Calculated properties

chalcopyrite CuBS₂
functional: PET-OMAD-S (machine-learned potential)
elastic stiffness coefficient c44: 79.33 GPa
isotropic Poisson ratio (VRH): 0.278
speed of sound (longitudinal, polycrystalline): 7.027 km s⁻¹
speed of sound (shear waves, polycrystal): 3.898 km s⁻¹
Debye temperature (elastic): 539.6 K

MgCd₂As₂ [P3̄m1]
functional: WC
elastic stiffness coefficient c44: 22.30 GPa
isotropic Poisson ratio (VRH): 0.339
speed of sound (longitudinal, polycrystalline): 3.912 km s⁻¹
speed of sound (shear waves, polycrystal): 1.933 km s⁻¹
Debye temperature (elastic): 230.3 K

SrLaZn3In [P3m1]
functional: MACE-MPA-0 (machine-learned potential)
elastic stiffness coefficient c44: 21.87 GPa
isotropic Poisson ratio (VRH): 0.225
speed of sound (longitudinal, polycrystalline): 3.452 km s⁻¹
speed of sound (shear waves, polycrystal): 2.057 km s⁻¹
Debye temperature (elastic): 229.0 K

LaYAuZn [P4mm]
functional: MACE-MPA-0 (machine-learned potential)
elastic stiffness coefficient c44: 26.66 GPa
isotropic Poisson ratio (VRH): 0.314
speed of sound (longitudinal, polycrystalline): 3.370 km s⁻¹
speed of sound (shear waves, polycrystal): 1.755 km s⁻¹
Debye temperature (elastic): 199.8 K

Ca₂Ag₃Sn [R3̄m]
functional: SevenNet-l3i5 (machine-learned potential)
elastic stiffness coefficient c44: 13.36 GPa
isotropic Poisson ratio (VRH): 0.346
speed of sound (longitudinal, polycrystalline): 3.404 km s⁻¹
speed of sound (shear waves, polycrystal): 1.651 km s⁻¹
Debye temperature (elastic): 192.2 K

Ca2MgNSb [P4/mmm]
functional: DFT-LDA
elastic stiffness coefficient c44: 70.25 GPa
isotropic Poisson ratio (VRH): 0.182
speed of sound (longitudinal, polycrystalline): 6.127 km s⁻¹
speed of sound (shear waves, polycrystal): 3.819 km s⁻¹
Debye temperature (elastic): 465.2 K

SrCu2SiS4 [I-42m]
functional: PET-MAD-S 1.6 (machine-learned potential)
elastic stiffness coefficient c44: 27.96 GPa
isotropic Poisson ratio (VRH): 0.348
speed of sound (longitudinal, polycrystalline): 4.888 km s⁻¹
speed of sound (shear waves, polycrystal): 2.358 km s⁻¹
Debye temperature (elastic): 292.6 K

K₂AgRhH₆ [P3̄m1]
functional: PET-OMAD-S (machine-learned potential)
elastic stiffness coefficient c44: 4.98 GPa
isotropic Poisson ratio (VRH): 0.278